Q: What does HSE06 (partly with r²SCAN force constants) + T-matrix and Boltzmann transport give for B_i in diamond (C) (electrically neutral, paramagnetic with 1 unpaired e⁻) (remark: the same calculation in r2SCAN missed its lab check; leaves out scattering by the defect's spin or reorientation; from a small supercell, whose images affect the defect strongly)?
A: The defect density threshold for 10% suppression of κph at T = 300 K is 1.6e+18 cm⁻³ and the defect density threshold for 50% suppression of κph at T = 300 K is 2.3e+19 cm⁻³.

Q: What does r²SCAN + T-matrix and Boltzmann transport give for Er on C's site in 4H-SiC (P63mc) (4H polytype, quasi-cubic (k) C site, charge +3, Er relaxed off the site, like an interstitial beside a vacancy, no free-carrier scattering, averaged over directions) (remark: this method missed its lab check on dopants that give free carriers; the defect's scattering is probably a little low)?
A: The defect density threshold for 10% suppression of κph at T = 300 K is 8.8e+17 cm⁻³ and the defect density threshold for 50% suppression of κph at T = 300 K is 1.5e+19 cm⁻³.

Q: What does HSE06 (partly with r²SCAN force constants) + T-matrix and Boltzmann transport give for interstitial Na in wurtzite AlN (P63mc) (charge +1, no free-carrier scattering, averaged over directions) (remark: the same calculation in r2SCAN missed its lab check on dopants that give free carriers; the defect's scattering is probably a little low)?
A: The defect density threshold for 10% suppression of κph at T = 300 K is 1.3e+19 cm⁻³ and the defect density threshold for 50% suppression of κph at T = 300 K is 2.1e+20 cm⁻³.

Task: estimate the r²SCAN + T-matrix and Boltzmann transport result for H on O's site in wurtzite ZnO (P63mc) (charge +1, no free-carrier scattering, averaged over directions) (remark: this method missed its lab check on dopants that give free carriers; the defect's scattering is probably a little low; rough, as an atom is too loosely held to be harmonic).
Answer: defect density threshold for 10% suppression of κph at T = 300 K 8.7e+18 cm⁻³ and defect density threshold for 50% suppression of κph at T = 300 K 1.3e+20 cm⁻³

Q: What does r²SCAN + T-matrix and Boltzmann transport give for Bi_Ge in zincblende Ge0.5Si0.5 (F-43m) (ordered cell, defect charge +1, scattering by free carriers not included) (remark: this method missed its lab check on dopants that give free carriers; the real, disordered material conducts heat much less well)?
A: The defect density threshold for 10% suppression of κph at T = 300 K is 1e+18 cm⁻³ and the defect density threshold for 50% suppression of κph at T = 300 K is 3.2e+19 cm⁻³.

Task: estimate the HSE06 (partly with r²SCAN force constants) + T-matrix and Boltzmann transport result for Li_i in rocksalt MgO (defect charge +1, carrier-phonon scattering not included) (remark: the same calculation in r2SCAN missed its lab check on dopants that give free carriers; the defect's scattering is probably a little low).
Answer: defect density threshold for 10% suppression of κph at T = 300 K 3.7e+19 cm⁻³ and defect density threshold for 50% suppression of κph at T = 300 K 5.9e+20 cm⁻³

Task: estimate the HSE06 (partly with r²SCAN force constants) + T-matrix and Boltzmann transport result for H_i in rhombohedral ZnInGaO4 (R3m) (ordered approximant, +1 charged defect, excl. free-carrier scattering, directional avg.) (remark: the same calculation in r2SCAN missed its lab check on dopants that give free carriers; the defect's scattering is probably a little low; the real, disordered material conducts heat much less well; rough, as an atom is too loosely held to be harmonic).
Answer: defect density threshold for 10% suppression of κph at T = 300 K 2.5e+19 cm⁻³ and defect density threshold for 50% suppression of κph at T = 300 K 5.4e+20 cm⁻³

Task: estimate the r²SCAN + T-matrix and Boltzmann transport result for Ta_i in cubic BAs (F-43m) (defect charge +1, carrier-phonon scattering not included) (remark: this method missed its lab check on dopants that give free carriers).
Answer: defect density threshold for 10% suppression of κph at T = 300 K 1.9e+17 cm⁻³ and defect density threshold for 50% suppression of κph at T = 300 K 1.9e+18 cm⁻³

Task: estimate the HSE06 (partly with r²SCAN force constants) + T-matrix and Boltzmann transport result for substitutional zinc on the boron site in zinc-blende BN (q = +1, 2S = 2, no scattering by free electrons or holes) (remark: the same calculation in r2SCAN missed its lab check on dopants that give free carriers; the defect's scattering is probably a little low; leaves out scattering by the defect's spin or reorientation; rough, as its spin state depends on the k-points).
Answer: defect density threshold for 10% suppression of κph at T = 300 K 2.3e+18 cm⁻³ and defect density threshold for 50% suppression of κph at T = 300 K 4.5e+19 cm⁻³

Task: estimate the PBEsol (partly with r²SCAN force constants) + T-matrix and Boltzmann transport result for Mn_Ga in alpha-GaN (orientation-averaged, defect charge -1, spin moment 5 μB, neglecting scattering by free electrons and holes) (remark: the same calculation in r2SCAN missed its lab check on dopants that give free carriers; the defect's scattering is probably a little low; leaves out scattering by the defect's spin or reorientation).
Answer: defect density threshold for 10% suppression of κph at T = 300 K 2.1e+19 cm⁻³ and defect density threshold for 50% suppression of κph at T = 300 K 3.1e+20 cm⁻³

Task: estimate the PBEsol (partly with r²SCAN force constants) + T-matrix and Boltzmann transport result for Sb_Al in sapphire (Al2O3) (q = -2, Sb displaced from the lattice site, without electron-phonon scattering, isotropic average) (remark: the same calculation in r2SCAN missed its lab check on dopants that give free carriers; the defect's scattering is probably a little low; may not be converged in the phonon mesh; the change in the bonds probably reaches beyond the atoms calculated).
Answer: defect density threshold for 10% suppression of κph at T = 300 K 1.2e+19 cm⁻³ and defect density threshold for 50% suppression of κph at T = 300 K 1.9e+20 cm⁻³

Task: estimate the PBEsol (partly with r²SCAN force constants) + T-matrix and Boltzmann transport result for Ta_In in zincblende InP (charge-neutral, N↑ − N↓ = 2) (remark: the same calculation in r2SCAN missed its lab check; leaves out scattering by the defect's spin or reorientation; from a small supercell, whose images affect the defect strongly).
Answer: defect density threshold for 10% suppression of κph at T = 300 K 1e+19 cm⁻³ and defect density threshold for 50% suppression of κph at T = 300 K 1.5e+20 cm⁻³

Q: What does HSE06 (partly with r²SCAN force constants) + T-matrix and Boltzmann transport give for Ru_Al in zincblende AlAs (defect charge +1, carrier-phonon scattering not included) (remark: the same calculation in r2SCAN missed its lab check on dopants that give free carriers; the defect's scattering is probably a little low)?
A: The defect density threshold for 10% suppression of κph at T = 300 K is 5.4e+18 cm⁻³ and the defect density threshold for 50% suppression of κph at T = 300 K is 7.5e+19 cm⁻³.

Q: What does r²SCAN + T-matrix and Boltzmann transport give for Cr on Si's site in β-Si3N4 (P63/m) (neutral, 2 unpaired electrons, averaged over directions) (remark: this method missed its lab check; leaves out scattering by the defect's spin or reorientation; this method makes the pure crystal's conductivity far too high; a defect's relative effect may be much too large)?
A: The defect density threshold for 10% suppression of κph at T = 300 K is 7.1e+18 cm⁻³ and the defect density threshold for 50% suppression of κph at T = 300 K is 1.1e+20 cm⁻³.

Q: What does PBEsol (partly with r²SCAN force constants) + T-matrix and Boltzmann transport give for As_Ga in 3C-GaP (uncharged) (remark: the same calculation in r2SCAN missed its lab check; from a small supercell, whose images affect the defect strongly; the force constants are rough)?
A: The defect density threshold for 10% suppression of κph at T = 300 K is 5.6e+17 cm⁻³ and the defect density threshold for 50% suppression of κph at T = 300 K is 1.5e+19 cm⁻³.

Task: estimate the HSE06 (partly with r²SCAN force constants) + T-matrix and Boltzmann transport result for Ga_Be in wurtzite BeO (P63mc) (charge state +1, free-carrier scattering neglected, directionally averaged) (remark: the same calculation in r2SCAN missed its lab check on dopants that give free carriers; the defect's scattering is probably a little low).
Answer: defect density threshold for 10% suppression of κph at T = 300 K 7e+18 cm⁻³ and defect density threshold for 50% suppression of κph at T = 300 K 9e+19 cm⁻³